{"formula": "Rh2W3O12", "sg": "R-3", "xc": "r2SCAN+U", "E_f [eV per atom]": -1.8}
{"formula": "Sc3NiPt2", "sg": "P-3m1", "case": "(10-11) surface plane, NM calculation", "xc": "r2SCAN", "E_surf [J/m2]": 1.4}
{"formula": "TiSi", "sg": "P2_1", "xc": "r2SCAN", "D_calc [g/cc]": 4.24, "cohesive energy of the solid [eV per atom]": 5.24, "DOS(EF) [per eV per atom]": 0.253, "expt.": "TiSi (yeite, FeB type, Pnma): density = 4.24 g/cm³ (single crystal, calculated from EBSD cell and empirical formula)"}
{"formula": "Sr6HfO8", "sg": "Fm-3m", "xc": "r2SCAN", "net magnetization [μB/atom]": 0.0}
{"formula": "Cs3In(O2)3", "sg": "R32", "case": "(0001) surface, another cut", "xc": "r2SCAN", "remark": "may be polar", "E_surf [J/m2]": 0.3}
{"formula": "MoRe2As7", "sg": "Fmm2", "xc": "r2SCAN+rVV10", "D_calc [g/cc]": 9.77, "formation energy with respect to competing phases [meV atom⁻¹]": -55, "cohesive energy of the solid [eV per atom]": 4.56}
{"formula": "Ba2IrO3", "sg": "Immm", "xc": "r2SCAN", "Wulff shape elongation": 1.01, "flatness of the equilibrium crystal shape": 1.38, "dominant facet family's share of the equilibrium crystal shape (ECS) area [%]": 63, "average surface energy of the equilibrium crystal shape [J/m2]": 0.70, "formation energy of a 5 nm nanoparticle [eV per atom]": -2.017, "equilibrium morphology sphericity": 0.88}
{"formula": "MoSeS", "sg": "P3m1", "case": "(0001) surface plane", "xc": "r2SCAN+rVV10", "E_surf [J/m2]": 0.2}